First-principles data

We ran harmonic transition-state theory on RPBE//rev-vdW-DF2 on the reaction of adsorbed hfac with adsorbed CH$_3$OH to give adsorbed Hhfac and adsorbed CH$_3$O on Rh(100) (Hhfac: hexafluoroacetylacetone (enol), hfac: hexafluoroacetylacetonate) (remark: a lower minimum lies just before the saddle) and found that its log10 of the forward rate constant in s⁻¹ (200 °C, per site at unit coverages) is 9.4, its log10 of the forward rate constant in s⁻¹ (300 °C, per site at unit coverages) is 9.7 and its log10 of the forward rate constant in s⁻¹ (400 °C, per site at unit coverages) is 9.9.
We ran harmonic transition-state theory on optB88-vdW//rev-vdW-DF2 on *HI → *H + *I on Ir(111), I precoverage 5.8 atoms/nm² (simulation cell of 1.03 nm² in the surface plane) (remark: the same calculation in rev-vdW-DF2 missed its lab check on clean surfaces' barriers) and found that its log10 of the forward rate constant in s⁻¹ (200 °C) is 11.3, its log10 of the forward rate constant in s⁻¹ (300 °C) is 11.6, its log10 of the forward rate constant in s⁻¹ (400 °C) is 11.8 and its log10 of the backward rate constant in s⁻¹ (300 °C, per site at unit coverages) is 5.0.
When the reaction Mo(cyclo[C(CH2)CHCHCHCHCH])(PhMe)* → Mo(PhMe)* + cyclo[C(CH2)CHCHCHCHCH]* on Mo(110) is calculated with harmonic transition-state theory on rev-vdW-DF2 (remark: this method missed its lab check on barriers; an adsorbate's ring lies on the surface, and has nearly left its metal), the log10 of the forward rate constant in s⁻¹ (200 °C) is 7.1, the log10 of the forward rate constant in s⁻¹ (300 °C) is 8.2, the log10 of the forward rate constant in s⁻¹ (400 °C) is 9.0 and the log10 of the backward rate constant in s⁻¹ (300 °C, per site at unit coverages) is 3.3.
When the reaction Ru(cymene)(tmm)* → Ru(cymene)* + tmm* on Ru(0001) precovered with 7.5 NH per nm² (1.59 nm² cell, cymene: p-cymene, tmm: trimethylenemethane) is calculated with harmonic transition-state theory on r²SCAN+rVV10//rev-vdW-DF2 (remark: the same calculation in rev-vdW-DF2 missed its lab check on clean surfaces' barriers; the layer has a lower arrangement that the search missed; the layer rearranges into a lower form than its reference; only an estimate, as no saddle converged; may be too fast, as any rise to the separated fragments isn't counted), the log10 of the forward rate constant in s⁻¹ (200 °C) is -15.2, the log10 of the forward rate constant in s⁻¹ (300 °C) is -10.6, the log10 of the forward rate constant in s⁻¹ (400 °C) is -7.3 and the log10 of the reaction probability per collision from the gas (300 °C, if the layer doesn't block it) is -18.9.